Calculated properties

4H-silicon carbide (P6$_3$mc, hexagonal), N–Mg complex (NC–MgSi), 4H structure, charge state -1, at the silicon site coordinated by 4 C at 1.88 to 1.89 Å and the carbon site coordinated by 4 Si at 1.88 to 1.90 Å by r2SCAN (remark: such values missed their lab check) -> carbon 1s initial-state chemical shift in binding energy, referenced to the perfect lattice and averaged over the 2 atoms in the lower-valued of 2 distinct sets lying 2.6 Å from the centre of the defect -1.62 eV, initial-state C 1s core-level shift (CLS, binding-energy scale) from pristine bulk for one atom in the shell 2.6 Å from the defect center, higher in value of the shell's 2 site classes -1.52 eV, initial-state C 1s core-level binding-energy shift relative to the perfect crystal, averaged over 2 atoms 3.2 Å from the defect center -0.18 eV, initial-state C 1s core-level binding-energy shift relative to the perfect crystal, averaged over 2 atoms 3.6 Å from the defect center -0.17 eV, initial-state C 1s core-level binding-energy shift relative to the perfect crystal, averaged over 2 atoms 3.8 Å from the defect center -0.24 eV